Zr4Se3S (I4mm) | LAK (remark: doubtful: it includes the strain energy of another functional's geometry) | enthalpy of mixing ΔH_mix from the P4/nmm end members ZrS and ZrSe: 13.40 meV atom⁻¹
Zr4SeS3 (I4mm) | RPA@r2SCAN | enthalpy of mixing ΔH_mix from the P4/nmm end members ZrS and ZrSe: 25.27 meV atom⁻¹